Calculated properties

SevenNet-0 (machine-learned potential) predicts that Y4PdO7 (#12) (remark: without LO-TO splitting) has a top optical phonon of 635 cm-1.
PET-OMAD-S (machine-learned potential) predicts that Ta2WMoN4 (#156) has a volume of 10.3 Å³/atom.
MACE-MPA-0 (machine-learned potential) gives Pd3P2O8 (P-1) a volume of 14.7 Å³/atom.
DFT-HSE06 predicts that Ca2Ir4ZnPb3 (P-4m2) has a calculated band gap of 0.00 eV.
r2SCAN+rVV10 predicts that SnPb7Se4Te4 (#6) (biaxial ε∥ = -0.8%, (010) plane) has an energy relative to the unstrained cell of 1.090 meV/atom and a mean in-plane stress, positive in tension of -0.692 GPa.
DFT-r2SCAN predicts that Y3Ir2AgIn3 (#189) (external pressure of 4 GPa) has a calculated band gap of 0.00 eV.
r2SCAN+SOC predicts that La2Ni2SnSiAs2 (P4mm) has a density of states within about 0.2 eV of the Fermi level of 0.569 states/eV per atom.
vdW-DF2 gives AuIn3Bi3 (#42) (constrained to the CuIn3Bi3 lattice) a density of states within about 0.2 eV of the Fermi level of 0.451 states/eV per atom.